First-principles data

According to r²SCAN+rVV10, RuAl3 (No. 194) ((11-20)-plane biaxial strain: -1%) has a near-Fermi-level density of states (DOS, window half-width ≈ 0.2 eV) of 0.249 states/eV per atom.

According to DFT (PBEsol), Mn4NbGa3 (No. 139) has a near-Fermi-level density of states (DOS, window half-width ≈ 0.2 eV) of 0.669 states/eV per atom, a spin polarization near E_F of -69.88 % and a maximum atom-resolved spin moment of 1.537 μB.

According to vdW-DF-cx, Hf2CAs (No. 194) has a near-Fermi-level density of states (DOS, window half-width ≈ 0.2 eV) of 0.557 states/eV per atom.

According to r²SCAN+rVV10+SOC, TiAu4 (No. 87) ((001)-plane biaxial strain: +1%) (remark: doubtful: the average over energy may be far from the value at the Fermi level itself, and can even change the other way) has a near-Fermi-level density of states (DOS, window half-width ≈ 0.2 eV) of 0.565 states/eV per atom.